Computed values

compound	symmetry	case	functional	result	experimental value
orthorhombic antimony selenide	Pnma, #62	-	r²SCAN+rVV10	rigidity modulus 14 GPa; Young's modulus 36 GPa	-
La4InSb2	I-42d, #122	-	r²SCAN+rVV10	formation energy from the elements -1.07 eV/atom	-
(100)-oriented silica surface	I-42d, #122	-	r²SCAN+rVV10	ionization energy 8.64 eV	SiO2 (amorphous): ionisation energy 9.4 eV
Al7C3N3	P63mc, #186	interstitial fluorine (F_i)	r2SCAN	E_bind (single F interstitial) 3.55 eV; ΔV_rel(F_i) 5.5 Å3; change in total magnetic moment of the cell on adding one F atom 0.00 Bohr magnetons	-